Calculated properties

We ran B3LYP-D4/C-PCM with no outer waters on [GaCl3(OH)]⁻ dissolved in water (tetrahedral, singlet) and found that its shortest gallium–chlorine bond length is 2.224 Å, its maximum Ga–Cl bond length is 2.231 Å and its gallium–hydroxide bond length is 1.842 Å.